Calculated properties

[r2SCAN on r2SCAN+rVV10 geometries] bixbyite-phase In2O3(111) after hydroxylation, with 3.4 OH/nm² in bridging positions, C atom (in C2H6Ga; bonded to 3 H and Ga; C-Ga 1.97 Å) of the adsorbed product of the step O-H* + GaMe3 → O-GaMe2* + CH4, adsorbed at a surface density of 0.56 × 10¹⁴ per cm² (remark: the product may have lower forms): Bader charge of C (ground state) = -0.41 e, Bader charge of C (with the core hole, counting its charge) = -1.22 e, adsorbate's gain of Bader electrons with the core hole (which overstates the charge transfer) = 0.15
[r2SCAN with HSE06 band edges] tetragonal BaTiO3 (space group P4mm), Pt on Ba's site (remark: the perfect host is probably unstable at 0 K): zero phonon line (electron capture at charge +1) = 1.91 eV, relaxation energy (electron capture at charge +1) = 0.99 eV, mean phonon energy (electron capture at charge +1) = 67 meV, lower bound on the Huang Rhys factor (electron capture at charge +1) = 14.7, classical barrier to nonradiative capture (electron capture at charge +1) = 0.21 eV, emission width at 300 K (electron capture at charge +1) = 0.65 eV
[DD-r2SCAN] quartz (SiO2) (space group P3_221, no. 154), fluorine-carbon pair (F_i–C_Si), net spin moment: 0 μB for charge +1, 1 μB for charge 0 (remark: the same atoms are lower as another defect; a lower electronic state was found; it has rearranged away from the named sites; such barriers missed their lab check, and real ones can be far lower): Marcus capture barrier (electron capture at charge +1) = 0.08 eV, Marcus capture barrier (hole capture at charge 0) = 0.01 eV
[r2SCAN+rVV10] EtSH adsorbed on bare Si(111), with adatoms and rest atoms (2×2), non-dissociative adsorption, θ = 0.65 nm⁻² (remark: this method missed its lab check; at best metastable, as a reacted form is lower in r2SCAN+rVV10): adsorption energy (negative if bound) = -0.78 eV
[HSE06 ΔSCF] amorphous HfO2 on an amorphous InGaZnO4 substrate, Ga atom (bonded to 4 O at 1.93 to 2.12 Å; 1.5 Å from the defect's centre; 1.8 Å into the amorphous InGaZnO4 from the interface) at an O vacancy (charge 0; 0.9 Å into the amorphous InGaZnO4 from the interface) in a stack (remark: atoms' shifts narrowly missed their lab check; one small model of the interface): core-level Ga 2p binding-energy shift (relative to the same atom without the defect) = -0.50 eV
[HSE06 + transition-state theory with r2SCAN prefactors] H_i defect in amorphous In-Al-Zn oxide, cation ratio In:Al:Zn = 3:1:2, number of atoms: 154, sample index: 5 (remark: a learned potential made the glass; the activation energy is too high, to judge by measurements on In-Ga-Zn oxides): activation energy of the defect's diffusivity (charge +1, 100 to 400 °C) = 1.15 eV, log10 of the diffusivity's Arrhenius prefactor in cm²/s (charge +1, 100 to 400 °C) = -2.0
[HSE06] corundum (Al2O3), hydrogen-zinc pair (H_i–Zn_Al), charge +1, spin 1/2, about C1 symmetry, nucleus: O with 4 Al at 1.88 to 2.04 Å, 2.45 Å from the atom with the most spin: net p spin on the atom (in its PAW sphere) = 0.146 electrons
[PBEsol] Ir at the Σ19 (116)[1-10] symmetric tilt grain boundary in bcc Mo, one solute atom per 0.61 nm² (remark: only its sign in r2SCAN was checked against measurements): Rice-Wang change in the work of separation per solute atom (negative if embrittling) (solute at its most stable site on either fracture surface) = 0.35 eV
[r2SCAN on HSE06 geometries] o-HfO2 (space group Pca2_1, no. 29), hydrogen-titanium pair (H_i–Ti_Hf), charge -2, spin 1/2, about C1 symmetry, nucleus: O with 2 Hf at 2.02 to 2.12 Å and 1 Ti at 2.12 Å, 2.12 Å from the atom with the most spin (remark: the electron may be partly the host's own): quadrupole coupling eQVzz/h of ¹⁷O = 1.69 MHz, net spin on the atom (in its Voronoi cell) = 0.016 electrons
[harmonic transition-state theory on r2SCAN+rVV10//rev-vdW-DF2] reaction Ni(EtCp)2* + H* → Ni(EtCp)* + EtCpH* on Ni(111), EtCpH: 1-ethylcyclopentadiene (remark: the same calculation in rev-vdW-DF2 missed its lab check on barriers; the path may rise further; only an estimate, as no saddle converged): log10 of the forward rate constant in s⁻¹ (200 °C, per site at unit coverages) = 10.2, log10 of the forward rate constant in s⁻¹ (300 °C, per site at unit coverages) = 10.7, log10 of the forward rate constant in s⁻¹ (400 °C, per site at unit coverages) = 11.0, log10 of the backward rate constant in s⁻¹ (300 °C, per site at unit coverages) = 2.4
[r2SCAN] wurtzite GaN (space group P63mc), B on Ga's site next to Mn on Ga's site, in its lowest form at each charge (remark: not checked against measurements): transition level above valence band (0/-1) = 1.51 eV, pressure coefficient of the transition level's height above the valence band (0/-1) = 17 meV/GPa, pressure coefficient of the transition level's depth below the conduction band (0/-1) = 19 meV/GPa
[rev-vdW-DF2] β-Si3N4(0001) covered with NH2 (6.0 nm⁻²) and NH (6.0 nm⁻²), band of the free N-H stretch of hydrogen-bonded NH2 bonded to Si (one mode per cell) at the reacting site before the step N-HfCl(NH2)2* + NH3 → N-Hf(NH2)3* + HCl (earlier: HfCl4 binds at N-H and loses Cl as HCl, then NH3 replaces the grafted group's Cl with NH2, releasing HCl (twice)), slab model with a cell area of 1.5 nm² (remark: such values missed their lab check in r2SCAN+rVV10): harmonic wavenumber = 3444 cm-1
[r2SCAN-D4//ωB97X-D3(BJ)] gaseous CdCl2, name: cadmium dichloride (remark: not checked against measurements; this method's vertical and adiabatic electronic energies are in an impossible order, so at least one is poor): adiabatic ionization energy = 10.88 eV
[HSE06] SiO2 on the polar faces of 4H-SiC, Si atom (bonded to 3 O at 1.60 to 1.61 Å and 1 F at 1.60 Å; bonded to the added F; 2.6 Å into the amorphous SiO2 from the interface at the Si face (0001) of 4H-SiC) at an O vacancy with added F (charge 0; spin moment 1 μB; 1.0 Å into the amorphous SiO2 from the interface at the Si face (0001) of 4H-SiC) in a stack (remark: one small model of the interface): intrinsic-atomic-orbital (IAO) charge of Si (ground state) = 1.89 e
[ωB97M-V//ωB97X-D3(BJ)] gaseous Fe(SiH3)(CO), name: carbonyl(silyl)iron (remark: not checked against measurements; a ground state's spin is unsure; spin-contaminated): adiabatic ionization energy (the cation is rearranged) = 7.57 eV
[PBEsol] Ru(0001) with a (2×2) O adlayer at quarter-monolayer coverage in hcp hollows, band of the antisymmetric C-H stretch of CH3 bonded to In (4 modes per cell) at the reacting site after the step InMe3 → InMe2* + Me*, slab model with a cell area of 1.0 nm² (remark: not checked against measurements; another conformer than in r2SCAN+rVV10; the product may have lower forms): infrared intensity (per cell, field normal to the surface) = 0.6 km/mol
[r2SCAN] amorphous Ga-Zn oxide (Ga:Zn = 5:1), Zn atom (bonded to 4 O; 3.89 Å from the defect) at an O vacancy holding one H (charge -1; as H on metal; the missing O was bonded to 2 Ga and 1 Zn; nearest metals Ga at 1.4 Å, Ga at 1.8 Å, Zn at 2.8 Å, Ga at 3.2 Å and Ga at 3.3 Å) (remark: such values missed their lab check; a learned potential made the glass; metals trap two of the electrons): quadrupole coupling C_Q of ⁶⁷Zn = 39.8 MHz, field-gradient asymmetry η = 0.38
[r2SCAN with half a core hole] amorphous indium gallium zinc oxide with an atomic ratio of In:Ga:Zn = 2:1:3, O atom (neighbours Ga at 1.90 Å (which has 5 O), Zn at 1.91 Å (5 O), Zn at 1.92 Å (4 O)), sample 2, generated by quenching, no defect introduced, smeared by 1 eV, energy axis anchored to the peak position measured for ZnO (remark: not checked against measurements; a learned potential made the glass): peak cross-section of the O K-edge absorption (1st of 2 peaks) = 0.85 Mb, peak cross-section of the O K-edge absorption (2nd of 2 peaks) = 1.00 Mb
[r2SCAN] beta-Ga2O3, sulfur-carbon pair (S_O–C_O), most stable geometry for each charge state (remark: not checked against measurements): relaxation volume (charge 0) = 15.7 Å³, slope of the formation energy with tensile biaxial strain in the (001) plane (charge 0) = -382 meV/%, slope of the formation energy with tensile strain under uniaxial stress along [100] (charge 0) = -104 meV/%
[ωB97M-V//r2SCAN+rVV10] bulk BaF2 (space group Fm-3m), etch reaction BaF2(s) + HNMe2(g) → BaF(NMe2)(g) + HF(g) (remark: only r2SCAN+rVV10 has a lab check's verdict): overall reaction energy per atom removed = 5.87 eV
[HISS] V_O near the amorphous-Al2O3/SnO(001) interface, 6.1 Å from interface 2 in a-Al2O3, coordinated by 3 Al (remark: one site in one model; a metastable level in HSE06; not converged with the cell's size; the same calculation in HSE06 missed its lab check): transition level above valence band of SnO (+1/0) = 0.19 eV
[RPBE//rev-vdW-DF2] AlFI* → AlF* + I* on the Al-terminated Ni2Al3(10-11) surface (remark: this method puts whole depositions too far uphill): reaction energy (each species adsorbed separately) = -0.65 eV
[RPBE] single Pd adatom at a type-A step edge (square microfacet) of Ir(111): energy at the step's foot relative to the terrace = -0.776 eV
[r2SCAN+rVV10] SnO2 in non-crystalline form, reaction Sn-O + HBr → Sn-Br + H-O of one molecule with one Sn-O bond, after reaction, site: 1.98 Å Sn–O bond selected for low product energy, Sn coordinated by 6 O, leaving O by 2 Sn, angle to the bond 125° (remark: a learned potential made the glass; other bonds change too; the molecule falls apart with no barrier): distance from the attacked Sn to the leaving O = 3.63 Å, distance from the attacked Sn to the molecule's Br = 2.57 Å, distance from the molecule's Br to the transferred H = 2.54 Å, distance from the leaving O to the transferred H = 0.99 Å